Computed values

Within HSE, an Al-on-Ni substitution in Ni1 P1 Rh1 (P4/nmm) (1 out of 8) is found to have a density of states N(E) averaged over approximately EF ± 0.4 eV of 0.241 states/eV per atom.
Within r²SCAN, a Si-on-Al substitution (site 3 of 3) in Al4 Ca2 Ge1 Pd3 (P4̄m2) (with 5% silicon) is found to have a density of states N(E) averaged over approximately EF ± 0.4 eV of 0.432 states/eV per atom.
Within r²SCAN+SOC, an Ir-on-Pt substitution in Ag1 Pt2 Se4 (I4₁/amd) (1 out of 8) is found to have a density of states N(E) averaged over approximately EF ± 0.4 eV of 0.425 states/eV per atom.
Ga2 Sr5 (C2/c) was studied in HSE, where its density of states N(E) averaged over approximately EF ± 0.4 eV equals 0.767 states/eV per atom.